{"compound": "GaInS2", "space_group": "Pmn2_1, no. 31", "method": "WC", "remark": "doubtful: it includes the strain energy of another functional's geometry", "mixing enthalpy with respect to Pnnm InS and Pnnm GaS [meV atom⁻¹]": 8.509}